Calculated properties

Compound; Symmetry; Functional; Surface energy [J/m²]; Work function [eV]
Ti6N5; C2/m; r2SCAN, for its lowest face; 1.64; 2.88
LaMo2Si2C; P4/mmm; r2SCAN, for its lowest face; 1.57; 3.44